DFT results

Crystal  Case  Method  Remark  Result
gaseous HCOCl  name: formyl chloride  B2GP-PLYP-D3(BJ)//ωB97X-D3(BJ)  -  IE_v 11.70 eV; adiabatic IP 11.44 eV
gaseous Si(NHMe)  name: (methylamido)silicon  r2SCAN-D4//ωB97X-D3(BJ)  not checked against measurements  IE_v 6.88 eV; adiabatic IP 6.82 eV
gaseous Ir(iPr-amd)(CO)  name: carbonyl(N,N'-diisopropylacetamidinato)iridium  r2SCAN-D4//ωB97X-D3(BJ)  not checked against measurements  IE_v 6.65 eV; adiabatic IP 6.48 eV; vertical first electron affinity 0.91 eV; adiabatic electron affinity (AEA) 1.33 eV; VDE (anion) 1.69 eV
gaseous Cu(NEt2)  name: (diethylamido)copper  r2SCAN-D4//ωB97X-D3(BJ)  not checked against measurements  IE_v 6.73 eV; adiabatic IP 6.52 eV; vertical first electron affinity 0.88 eV; adiabatic electron affinity (AEA) 0.95 eV; VDE (anion) 1.07 eV
gaseous IrHF  name: fluorohydridoiridium  CCSD(T)//ωB97X-D3(BJ)  not checked against measurements; a ground state's spin is unsure  IE_v 9.53 eV; adiabatic IP 9.40 eV; adiabatic electron affinity (AEA) 2.64 eV
gaseous TeF3  name: tellurium trifluoride  PBE0-D3(BJ)//ωB97X-D3(BJ)  not checked against measurements  IE_v 10.65 eV; adiabatic IP 8.54 eV; vertical first electron affinity 2.61 eV; VDE (anion) 3.14 eV
gaseous InMe(CF3)  name: methyl(trifluoromethyl)indium  CCSD(T)//ωB97X-D3(BJ)  not checked against measurements  IE_v 7.84 eV; adiabatic IP 6.80 eV; vertical first electron affinity 1.64 eV; adiabatic electron affinity (AEA) 2.16 eV; VDE (anion) 2.48 eV
gaseous Ag(O2CH)  name: (formato)silver  CCSD(T)//ωB97X-D3(BJ)  not checked against measurements  IE_v 9.79 eV; adiabatic IP 9.41 eV; vertical first electron affinity 1.21 eV; adiabatic electron affinity (AEA) 1.34 eV; VDE (anion) 1.66 eV
gaseous SiF(NMe2)  name: (dimethylamido)fluorosilicon  ωB97M-V//ωB97X-D3(BJ)  not checked against measurements  IE_v 9.40 eV; adiabatic IP 8.95 eV
gaseous IrCp(PH3)  name: (cyclopentadienyl)(phosphine)iridium  ωB97M-V//ωB97X-D3(BJ)  not checked against measurements  IE_v 6.38 eV; adiabatic IP 6.16 eV; vertical first electron affinity 0.57 eV; adiabatic electron affinity (AEA) 0.86 eV; VDE (anion) 1.07 eV
gaseous Ru(NH3)  name: ammineruthenium  ωB97M-V//ωB97X-D3(BJ)  not checked against measurements; a ground state's spin is unsure  IE_v 5.50 eV; adiabatic IP 5.41 eV; vertical first electron affinity 0.46 eV; adiabatic electron affinity (optimised anion fragmented but still loosely held together) 0.76 eV
gaseous C6H5F  name: fluorobenzene  CCSD(T)//ωB97X-D3(BJ)  -  IE_v 9.43 eV; adiabatic IP 9.18 eV
gaseous Ru(O2CH)3  name: tris(formato)ruthenium  PBE0-D3(BJ)//ωB97X-D3(BJ)  not checked against measurements  IE_v 9.02 eV; adiabatic IP 8.81 eV; vertical first electron affinity 1.82 eV; adiabatic electron affinity (AEA) 2.09 eV; VDE (anion) 2.40 eV
gaseous B(NMe2)  name: (dimethylamido)boron  r2SCAN-D4//ωB97X-D3(BJ)  this method's mean absolute error is over its lab check's limit  IE_v 8.13 eV
gaseous Rh(acac)3  name: tris(acetylacetonato)rhodium  B2GP-PLYP-D3(BJ)//ωB97X-D3(BJ)  not checked against measurements  IE_v 7.91 eV; adiabatic IP 7.57 eV; adiabatic electron affinity (AEA) 0.56 eV; VDE (anion) 2.06 eV
gaseous AlCl2(NEtMe)  name: dichloro(ethylmethylamido)aluminium  ωB97M-V//ωB97X-D3(BJ)  -  IE_v 8.77 eV
gaseous GeH2Me  name: dihydrido(methyl)germanium  r2SCAN-D4//ωB97X-D3(BJ)  not checked against measurements  IE_v 8.28 eV; adiabatic IP 7.43 eV; vertical first electron affinity 0.67 eV; adiabatic electron affinity (AEA) 1.34 eV; VDE (anion) 1.84 eV
gaseous Ru(PH3)  name: (phosphine)ruthenium  r2SCAN-D4//ωB97X-D3(BJ)  not checked against measurements; a species has a lower, rearranged form  IE_v 6.31 eV; adiabatic IP 6.18 eV; vertical first electron affinity 0.89 eV
gaseous Mo(MeCp)(CO)2(NO)  name: dicarbonyl(methylcyclopentadienyl)(nitrosyl)molybdenum  B2GP-PLYP-D3(BJ)//ωB97X-D3(BJ)  not checked against measurements; the double hybrid and the other functionals disagree; spin-contaminated  IE_v 8.44 eV; adiabatic IP 8.26 eV
gaseous HfCp2Me2  name: bis(cyclopentadienyl)dimethylhafnium  r2SCAN-D4//ωB97X-D3(BJ)  not checked against measurements  IE_v 8.04 eV; adiabatic IP 7.66 eV
gaseous Mo(O)EtCl  name: chloro(ethyl)oxomolybdenum  B2GP-PLYP-D3(BJ)//ωB97X-D3(BJ)  not checked against measurements; a ground state's spin is unsure  IE_v 7.53 eV; adiabatic IP 7.40 eV; vertical first electron affinity 0.44 eV; AEA (anion rearranges) 2.38 eV
gaseous MgH  name: magnesium monohydride  PBE0-D3(BJ)//ωB97X-D3(BJ)  not checked against measurements  IE_v 7.08 eV; adiabatic IP 7.07 eV; vertical first electron affinity 0.70 eV; adiabatic electron affinity (AEA) 0.78 eV; VDE (anion) 0.81 eV
gaseous MnOBr  name: bromooxomanganese  PBE0-D3(BJ)//ωB97X-D3(BJ)  not checked against measurements  IE_v 10.04 eV; first adiabatic ionization energy (cation relaxes to a rearranged structure) 9.55 eV; vertical first electron affinity 2.48 eV; adiabatic electron affinity (AEA) 2.66 eV; VDE (anion) 2.81 eV
gaseous SnF3I  name: trifluoroiodotin  CCSD(T)//ωB97X-D3(BJ)  not checked against measurements  IE_v 11.14 eV; adiabatic IP 10.63 eV; adiabatic electron affinity (AEA) 2.54 eV
gaseous W(NtBu)  name: (tert-butylimido)tungsten  PBE0-D3(BJ)//ωB97X-D3(BJ)  not checked against measurements  IE_v 6.37 eV; adiabatic IP 6.36 eV; vertical first electron affinity 0.50 eV; adiabatic electron affinity (AEA) 0.60 eV; VDE (anion) 0.89 eV
gaseous OsF4  name: osmium tetrafluoride  r2SCAN-D4//ωB97X-D3(BJ)  not checked against measurements; a ground state's spin is unsure  IE_v 11.04 eV; adiabatic IP 10.75 eV; vertical first electron affinity 3.65 eV; adiabatic electron affinity (AEA) 3.75 eV
gaseous SnH2(OMe2)  name: (dimethyl ether)dihydridotin  CCSD(T)//ωB97X-D3(BJ)  not checked against measurements  IE_v 7.93 eV; adiabatic IP 7.35 eV; adiabatic electron affinity (optimised anion fragmented but still loosely held together) 0.73 eV; VDE (anion optimizes to a loose complex of fragments) 1.37 eV
gaseous AsCl3  name: arsenic trichloride  CCSD(T)//ωB97X-D3(BJ)  -  IE_v 10.79 eV
gaseous SiMe2F  name: fluorodimethylsilicon  CCSD(T)//ωB97X-D3(BJ)  not checked against measurements  IE_v 7.97 eV; adiabatic IP 6.77 eV; vertical first electron affinity 0.58 eV; VDE (anion) 1.76 eV
gaseous Zr(OiPr)4  name: tetraisopropoxozirconium  B2GP-PLYP-D3(BJ)//ωB97X-D3(BJ)  not checked against measurements  IE_v 9.17 eV; adiabatic IP 8.64 eV
gaseous Rh(O)H  name: hydridooxorhodium  ωB97M-V//ωB97X-D3(BJ)  not checked against measurements  IE_v 9.30 eV; adiabatic IP 9.11 eV; vertical first electron affinity 1.64 eV
gaseous MoF5(OH)  name: pentafluoro(hydroxo)molybdenum  ωB97M-V//ωB97X-D3(BJ)  not checked against measurements  IE_v 13.74 eV; adiabatic IP 11.75 eV; vertical first electron affinity 3.21 eV; adiabatic electron affinity (AEA) 3.89 eV; VDE (anion) 4.46 eV